r2SCAN+rVV10 run on monoclinic ZrO2(-111), hydroxylated (4.5 bridging OH per nm²), reaction O-H* + MoCp2H2 → O-MoH(C5H5)2* + H2 (MoCp2H2 = bis(cyclopentadienyl)dihydridomolybdenum), A = 1.33 nm² per cell finished: Mo–O bond length of the newly formed bond in the product = 2.09 Å